DFT results

According to PET-OMAD-S (machine-learned potential), AuBr2ClRb4 in P2/m, no. 10 has an energy of formation of -1.41 eV/atom.
According to RPA@r²SCAN, Nb2CN in Imm2 has an energy of formation of -0.75 eV/atom.
At the r²SCAN level, Al3CuGa2Y3 in P-62m, no. 189 shows an energy of formation of -0.68 eV/atom.
According to r²SCAN, AsPZr3 in Cmcm, no. 63 has an energy of formation of -1.11 eV/atom.
At the r²SCAN level, Ba2AgIn2 in C2/m (remark: doubtful: it includes the strain energy of another functional's geometry) shows an energy of formation of -0.46 eV/atom.
According to r²SCAN, Cu2HgSiSe2Te2 in Fmm2 has an energy of formation of -0.24 eV/atom.
According to r²SCAN, LiAg2PSe4 in I-42m has an energy of formation of -0.39 eV/atom.
At the MACE-MPA-0+D3(BJ) (machine-learned potential) level, Cd2Mg2Se3Te in R3m, no. 160 shows an energy of formation of -0.82 eV/atom.
At the TM level, Ru4ScSn6 in I-42m, no. 121 (remark: doubtful: it includes the strain energy of another functional's geometry) shows an energy of formation of -0.33 eV/atom.
At the MACE-MPA-0 (machine-learned potential) level, Al2CN3O2Ti8 in Cm, no. 8 shows an energy of formation of -1.60 eV/atom.
According to r²SCAN, ordered Sn0.5Ge0.5N in Ima2, no. 46 has an energy of formation of 0.04 eV/atom.
At the r²SCAN+SOC level, ordered CdS0.6Se0.4 in Immm, no. 71 (remark: doubtful: it includes the strain energy of another functional's geometry) shows an energy of formation of -0.70 eV/atom.